Calculated properties

formula  space group  system  theory  remark  result
the gas-phase ligand exchange IrCl3 + SiH(CH3)3 → IrHCl2 + SiCl(CH3)3  -  -  ωB97X-D3(BJ)  -  Ir-Cl distance (reacting bond in the first reactant) 2.18 Å; Ir-Cl Mayer bond order (reacting bond in the first reactant) 1.14; Hirshfeld charge on the Ir in the first reactant 0.28 e; Si-H distance (reacting bond in the second reactant) 1.49 Å; Si-H Mayer bond order (reacting bond in the second reactant) 0.94; Hirshfeld charge on the Si in the second reactant 0.36 e
elementary step CO* → C* + O* on a TaSi2(10-12) slab with Si termination and 15.7 Si/nm² precoverage  -  slab area 1.53 × 10⁻¹⁴ cm² per cell  harmonic transition-state theory on rev-vdW-DF2  this method missed its lab check on clean surfaces' barriers; the layer has a lower arrangement that the search missed; the saddle has no imaginary mode on a rigid slab; the surface itself rearranges; the layer is metastable  log10 of the reaction probability per collision from the gas (300 °C) -1.7
α-Al2O3  R-3c  La on Al's site, net spin 1 μB at charge +1 and 0 μB at charge 0  r2SCAN meta-GGA  this method missed its lab check  transition level above valence band (+1/0) 0.30 eV; transition level below conduction band (+1/0) 6.85 eV
zirconium  No. 194  (10-11) cleavage, interlayer spacing 2.06 Å at the cleavage plane  r2SCAN+rVV10 on r2SCAN geometries  not checked against measurements; r2SCAN probably overstates the clean faces' magnetism  relaxed work of separation (both faces together, in the 1×1 cell) 3.78 J/m²; rigid work of separation (both faces together, unrelaxed) 3.89 J/m²; peak traction (in rigid separation, estimated at r2SCAN's peak opening) 15.9 GPa
Al-doped MgZnO2 (Pmc2₁), 12.5% Al_Zn, 2.6×10²¹ cm⁻³  -  neutral dopants arranged periodically in an ordered alloy, fixed undoped r2SCAN cell, without spin-orbit interaction  LAK on r2SCAN geometries  the same calculation in HSE06 missed its lab check  optical effective mass along a (undoped host with as many electrons in rigid bands) 0.587 m_e; optical effective mass along b (undoped host with as many electrons in rigid bands) 0.606 m_e; optical effective mass along c (undoped host with as many electrons in rigid bands) 0.596 m_e
amorphous gallium-zinc oxide (1:5 Ga:Zn)  -  O atom (of a hydroxyl; neighbours Ga at 1.93 Å (which has 4 O), Zn at 2.07 Å (4 O), Zn at 2.31 Å (5 O); H at 0.969 Å; 0.97 Å from the defect) at interstitial H (charge +1; as a hydroxyl; nearest metals Ga at 2.5 Å, Zn at 2.6 Å, Zn at 2.9 Å, Zn at 2.9 Å and Zn at 3.0 Å)  LAK with a full core hole on r2SCAN geometries  such values missed their lab check; a learned potential made the glass  shift of the onset of the O K-edge absorption (relative to the same atom without the defect) 1.53 eV; shift of the centroid of the O K-edge absorption (relative to the same atom without the defect) 0.98 eV
a Si dangling bond (backed by two Si and one Ge) with N in place of the Si near the interface of HfO2/SiO2 on Si0.5Ge0.5(001) strained to Si  -  0.6 Å into the Si0.5Ge0.5 from interface 1, the upper (001) face of Si0.5Ge0.5 against SiO2  r2SCAN meta-GGA  one site in one model; shallow levels aren't counted  stable charge with the Fermi level at the VBM of Si0.5Ge0.5 0.00 e; stable charge with the Fermi level at the CBM of Si0.5Ge0.5 -1 e
Ir in place of one Rh atom 3.7 Å below the Rh(100) surface  -  -  rev-vdW-DF2  this method missed its lab check on pure metals  substitution energy (Ir taken from solid Ir, Rh returned to solid Rh) -0.07 eV
fluorinated wurtzite ZnO(10-10) slab, 11.9 F per nm²  -  surface Zn atom (bonded to 2 O and F, and to F of the adsorbate; 2.6 Å below the adsorbate-free surface's top heavy atom) beside reacted MoF6 (split into F5MoO (with O from the slab, on Zn) and F (on Zn)), surface concentration Γ = 0.75 nm⁻²  HSE06 ΔSCF on r2SCAN+rVV10 geometries  its lab check passed, but had no case like this; the surface is metastable, as it has a lower form; other products may be lower  core-level Zn 2p3/2 binding-energy shift (relative to the substrate's own line) 0.66 eV
0.25 ML O(hcp)/Ru(0001)-(2×2)  -  C atom (bonded to 2 H, N and C) of intact adsorbed (3-aminopropyl)triethoxysilane, surface concentration Γ = 0.57 nm⁻²  r2SCAN on r2SCAN+rVV10 geometries  -  Bader charge of C (ground state) 0.32 e; Bader charge of C (with the core hole, counting its charge) -0.77 e; adsorbate's gain of Bader electrons with the core hole (which overstates the charge transfer) 0.36
am-Ga2O3  -  Ga atom (bonded to 5 O at 1.89 to 1.96 Å), undefected host, quenched structure no. 8  r2SCAN with semicore states  such values missed their lab check; a learned potential made the glass  quadrupole coupling C_Q of ⁷¹Ga -18.5 MHz
zircon (ZrSiO4)  -  N substitutional on O (N_O), total spin moment of 0 μB in the +1 charge state and 1 μB in the 0 charge state  DD-r2SCAN  one charge is never the lowest (negative U); the same atoms are lower as another defect; a lower electronic state was found; the carrier changes its orbital on the way; one vibration describes it poorly; such barriers missed their lab check, and real ones can be far lower  classical capture barrier from the configuration-coordinate curves (hole capture at charge 0) 0.11 eV
reaction Ir(C2H4)2(Cp)* → Ir(C2H4)(Cp)* + C2H4* on Ir(211) precovered with 7.7 O per nm²  -  slab area 1.82 × 10⁻¹⁴ cm² per cell  rev-vdW-DF2  -  Ir-C distance in the transition state (breaking bond) 2.84 Å; magnitude of the transition state's imaginary frequency (rigid slab) 78 cm-1; net Bader charge on the adsorbate in the transition state 1.30 e; zero-point correction to the forward barrier -0.03 eV
a-In–Ga–Zn–O with cation ratio In:Ga:Zn = 4:1:1  -  O atom (bonded to 2 In and 1 Zn; 2.66 Å from the defect) at an O vacancy (charge 0; the missing O was bonded to 4 In; nearest metals In at 1.8 Å, In at 2.1 Å, In at 2.2 Å, In at 2.8 Å and In at 3.5 Å)  r2SCAN meta-GGA  not checked against measurements; a learned potential made the glass; includes a lasting rearrangement of the glass; with the core hole its sign may differ  initial-state O 1s binding-energy shift (relative to its element's mean in the defect-free film) -0.04 eV; initial-state O 1s binding-energy shift (relative to the same atom without the defect) 0.15 eV
molybdenum monophosphide  No. 187  WC structure, under uniaxial tensile stress along [0001]  r2SCAN meta-GGA  past the first instability in r2SCAN  lowest phonon frequency (over a small supercell's wavevectors without the translations, negative if imaginary, at 17.5% tensile strain) -2.63 THz; lowest phonon frequency (over a small supercell's wavevectors without the translations, negative if imaginary, at 20% tensile strain) -3.54 THz; lowest phonon frequency (over a small supercell's wavevectors without the translations, negative if imaginary, at 32.5% tensile strain) -6.91 THz
(In, Nb) co-doped SrTiO3 perovskite (1 In and 1 Nb on Ti sites per 8 f.u.)  -  lowest-energy configuration found, zero stress, space group P1, pseudocubic axes a ≤ b ≤ c, single-domain response at 0 K and constant strain  DFT-LDA  the same calculation in r2SCAN+rVV10 missed its lab check; a very soft mode makes the permittivity uncertain along one axis; functionals disagree over twofold along one direction; the cell is polar, so this may be a frozen ferroelectric's response; omits the quantum motion that keeps real SrTiO3 non-polar  lowest principal static permittivity 81.8; middle principal static permittivity 235; highest principal static permittivity 1300